Q: What does HSE06 give for protactinium(IV) bromide (PaBr4) (I41/amd, No. 141)?
A: The electronic permittivity is 4.39, the refractive index is 2.10, the birefringence is 0.152, the reflectance below the gap is 0.125 and the electronic polarisability is 19.8 Å³ per formula unit.

Q: What does r2SCAN give for lead tetraborate (PbB4O7) (Pmn21, No. 31)?
A: The formation energy is -2.42 eV per atom.
In experiments on PbB4O7 (Pmn21), the formation enthalpy is -2.468 eV/atom (298 K).